First-principles data

When Mg₃Fe₄V₆O₂₄ [P-1] is calculated with r²SCAN+U shifted to the HSE06 gap, the direct optical absorption onset E_onset at 1 μm⁻¹ is 3.71 eV, the calculated absorption onset energy minus bandgap is 0.02 eV, the direct optical absorption onset E_onset at 10 μm⁻¹ is 3.95 eV, the linear absorption coefficient (direct transitions, 589 nm) is 0.00 per μm and the limiting efficiency of a 0.5-micrometre-thick solar cell based on the direct absorption spectrum is 0.5 %.
We ran r²SCAN+rVV10 shifted to the HSE06 gap on TlPaBr₆ [C2/m] and found that its direct optical absorption onset E_onset at 1 μm⁻¹ is 3.57 eV, its calculated absorption onset energy minus bandgap is 0.25 eV, its direct optical absorption onset E_onset at 10 μm⁻¹ is 3.75 eV, its linear absorption coefficient (direct transitions, 589 nm) is 0.00 per μm and its limiting efficiency of a 0.5-micrometre-thick solar cell based on the direct absorption spectrum is 1.0 %.
When TiP₂O₇ [C2/c] is calculated with r²SCAN shifted to the HSE06 gap, the direct optical absorption onset E_onset at 1 μm⁻¹ is 4.72 eV, the calculated absorption onset energy minus bandgap is 0.13 eV, the direct optical absorption onset E_onset at 10 μm⁻¹ is 4.83 eV, the linear absorption coefficient (direct transitions, 589 nm) is 0.00 per μm and the limiting efficiency of a 0.5-micrometre-thick solar cell based on the direct absorption spectrum is 0.0 %.
We ran r²SCAN+rVV10 shifted to the HSE06 gap on C12H16O4 [P-1] and found that its direct optical absorption onset E_onset at 1 μm⁻¹ is 5.06 eV, its calculated absorption onset energy minus bandgap is 0.02 eV, its direct optical absorption onset E_onset at 10 μm⁻¹ is 5.13 eV, its linear absorption coefficient (direct transitions, 589 nm) is 0.00 per μm and its limiting efficiency of a 0.5-micrometre-thick solar cell based on the direct absorption spectrum is 0.0 %.
When CoZrBr₆ [C2/c] is calculated with r²SCAN+U+rVV10 shifted to the HSE06 gap, the direct optical absorption onset E_onset at 1 μm⁻¹ is 3.59 eV, the calculated absorption onset energy minus bandgap is 0.09 eV, the direct optical absorption onset E_onset at 10 μm⁻¹ is 3.79 eV, the linear absorption coefficient (direct transitions, 589 nm) is 0.00 per μm and the limiting efficiency of a 0.5-micrometre-thick solar cell based on the direct absorption spectrum is 0.9 %.
When C7H2AgI3O2 [P21/c] is calculated with r²SCAN+rVV10 shifted to the HSE06 gap, the direct optical absorption onset E_onset at 1 μm⁻¹ is 3.63 eV, the calculated absorption onset energy minus bandgap is 0.22 eV, the direct optical absorption onset E_onset at 10 μm⁻¹ is 3.92 eV, the linear absorption coefficient (direct transitions, 589 nm) is 0.00 per μm and the limiting efficiency of a 0.5-micrometre-thick solar cell based on the direct absorption spectrum is 0.7 %.
We ran r²SCAN shifted to the HSE06 gap on GeO₂ [I-42d] and found that its direct optical absorption onset E_onset at 1 μm⁻¹ is 6.10 eV, its calculated absorption onset energy minus bandgap is 0.32 eV, its direct optical absorption onset E_onset at 10 μm⁻¹ is 6.46 eV, its linear absorption coefficient (direct transitions, 589 nm) is 0.00 per μm and its limiting efficiency of a 0.5-micrometre-thick solar cell based on the direct absorption spectrum is 0.0 %.
When Ca₂SnVO₆ [P2₁/c] is calculated with r²SCAN+U shifted to the HSE06 gap, the direct optical absorption onset E_onset at 1 μm⁻¹ is 2.97 eV, the calculated absorption onset energy minus bandgap is 0.21 eV, the direct optical absorption onset E_onset at 10 μm⁻¹ is 4.59 eV, the linear absorption coefficient (direct transitions, 589 nm) is 0.00 per μm and the limiting efficiency of a 0.5-micrometre-thick solar cell based on the direct absorption spectrum is 3.7 %.